Calculated properties

CoFe in Cmme / r2SCAN meta-GGA / D(E) averaged from about 0.2 eV below to about 0.2 eV above EF 0.688 states/eV per atom / average vF 4.016 10⁵ m/s / spin polarisation in the vicinity of the Fermi level -61.58 % / largest single-site spin moment (m_max) 2.685 Bohr magnetons; vs measured: CoFe (Pm-3m): ordered moment 2.9 μB (for Fe, ordered alloy, neutron diffraction and magnetometer)
Au2In2Sb in P-3m1, +2% biaxial strain in the (0001) plane / r2SCAN meta-GGA / lattice constant a 4.549 Å / lattice constant c 6.795 Å / density ρ 10.16 g/cm3 / mean nearest-neighbor separation 2.828 Å / shortest Au–X distance (X in the first shell) 2.782 Å
CrNiF6 in R-3 / r2SCAN meta-GGA / largest single-site spin moment (m_max) 1.824 Bohr magnetons
ScCrMo4 in C2/m / r2SCAN meta-GGA / D(E) averaged from about 0.2 eV below to about 0.2 eV above EF 0.750 states/eV per atom
Ta2CrMn3 in R-3m, 120-degree spin ordering / GGA-PBEsol / largest single-site spin moment (m_max) 0.011 Bohr magnetons / relative total energy (ferromagnetic start = 0) 11.55 meV per Mn atom
Ga5H9 in I4mm, at 0.5 GPa / HSE06+D3 (remark: doubtful: two programs disagree under rev-vdW-DF2) / lattice constant c 6.042 Å / ΔV/V0 -8.097 %
Ir3Ni3Cd2 in Pmmm / r2SCAN meta-GGA / longitudinal wave velocity of the polycrystalline aggregate 4.380 km s⁻¹ / transverse acoustic velocity vT in polycrystalline form 2.096 km s⁻¹ / θD from elastic constants 290.5 K
FeCo2B in Pnma, under biaxial strain of +1.2% in the (010) plane / r2SCAN meta-GGA / average volume per atom 9.6 Å³/atom
hcp Al in P63/mmc, -0.8% uniaxial strain along [0001] / DFT-LDA (remark: doubtful: the k-mesh, or the interpolation on it, may be too coarse) / E_strained − E_unstrained 0.666 meV per atom / uniaxial stress σ (positive in tension) -1.519 GPa
ZrNbSe4 in P2/m, -1.5% uniaxial deformation along [001] / r2SCAN+rVV10 / longest center-to-vertex distance in the Zr coordination polyhedron 2.673 Å / mean lateral strain ε_lat 0.300 %
LiNbCoAl in F-43m, -2.4% uniaxial deformation along [110] / SG4 / optical absorption threshold at 10 per micron 1.237 eV / optical reflectance for 589 nm light 69.22 % / index of refraction at 589 nm 5.811 / 589 nm extinction coefficient 5.396 / index of refraction at 193 nm 1.828 / 193 nm extinction coefficient 2.587
CdAl2O4 in P21/m / HSE06 hybrid DFT / calculated Eg (direct) 4.237 eV